{"formula": "Os4Lu3Si13", "sg": "Pm-3n, #223", "xc": "r2SCAN", "density of states at the Fermi energy including spin-orbit interaction [per eV per atom]": 0.26, "cohesive energy Ec including the spin-orbit interaction [eV/atom]": 5.63}
{"formula": "Pb2K2TeS2", "sg": "C2/m, #12", "xc": "r²SCAN + spin-orbit coupling", "r²SCAN bandgap including SOC [eV]": 0.70}
{"formula": "Np3LiCs2O12", "sg": "R-3m, #166", "xc": "r2SCAN", "formation energy [eV/atom]": -2.61}
{"formula": "CeCs3F6", "sg": "Fm-3m, #225", "xc": "HSE06", "calculated minimum vertical gap between the valence and conduction bands [eV]": 3.00}
{"formula": "La2RhPtZn4", "sg": "Amm2", "xc": "r2SCAN", "density of states at the Fermi energy including spin-orbit interaction [per eV per atom]": 0.45, "cohesive energy Ec including the spin-orbit interaction [eV/atom]": 3.67}
{"formula": "Zr2VPd4As4", "sg": "Pm", "xc": "r2SCAN", "Vzz(V) [×10²¹ V/m²]": -0.88, "asymmetry parameter η of the V EFG tensor": 0.53, "absolute value of eQV_zz/h at the vanadium nucleus [MHz]": 1.11, "position of the highest-frequency peak in the vanadium NQR spectrum [MHz]": 0.231}
{"formula": "SnMgAg2Te4", "sg": "I-42m, #121", "case": "119Sn Mössbauer spectroscopy", "xc": "r²SCAN+rVV10", "Sn IS vs. CaSnO3 or SnO2 [mm/s]": 1.92, "Sn quadrupole splitting [mm/s]": -0.10, "Vzz(Sn) [×10²¹ V/m²]": 1.18, "asymmetry parameter η of the Sn EFG tensor": 0.00}
{"formula": "TlFrI2", "sg": "R-3m, #166", "xc": "r²SCAN + spin-orbit coupling", "VB spin splitting [meV]": 0.00, "valence-band spin-splitting strength αv [eV Å]": 0.00, "magnitude of the conduction-band spin splitting [meV]": 0.00, "spin-splitting strength α in the conduction band [eV Å]": 0.00}